Calculated properties

Calculations on WTe4O5F20 (P-1) with G₀W₀@r2SCAN (with r2SCAN's spin-orbit coupling added) yield a calculated least direct gap by G0W0 with spin-orbit coupling of 6.86 eV and a calculated excess of the least direct gap over the band gap by G0W0 with spin-orbit coupling of 0.01 eV. With DFT-r2SCAN, we obtain for A-site-ordered perovskite YCu3Fe4O12 a density of 5.98 g/cm³, an energy above competing phases of 10 meV/atom, a cohesive energy of 5.00 eV/atom and a states at Fermi level of 0.17 per eV per atom. Calculations on the (101) facet of ordered LiSn0.5Si0.5S2 (No. 121) with r2SCAN+rVV10 yield a surface energy of 0.41 J/m2. With an optimally tuned hybrid, we obtain for bixbyite scandium sesquioxide a calculated band gap of 6.45 eV. Experiment gives Sc2O3 (Ia-3) a band gap of 5.9 eV (single crystal). Calculations on spinel zinc indate with the study of doping limits (r2SCAN, against HSE06's band edges) yield a n-type doping limit below the conduction-band bottom of -0.90 eV, a p-type doping limit above the valence-band top of 2.04 eV and a lower doping limit of -0.90 eV. With DFT-r2SCAN, we obtain for the (010) facet of Ca2Rh3Si5 (No. 15) a surface energy of 1.29 J/m2. Calculations on a neutral vacancy on the Se sublattice (V_Se) in Chevrel-phase YMo6Se8 with DFT-r2SCAN yield a change of the net moment by a vacancy of 0.83 μB. Calculations on a Nb substitutional on Ti (Nb_Ti) in layered perovskite Ca3Ti2O7 with the study of a defect in HSE06 (in r2SCAN's lattice) yield a defect's donor level by HSE06, below the conduction-band bottom of 0.07 eV and a defect's deepest level by HSE06, from the nearer band edge of 0.07 eV.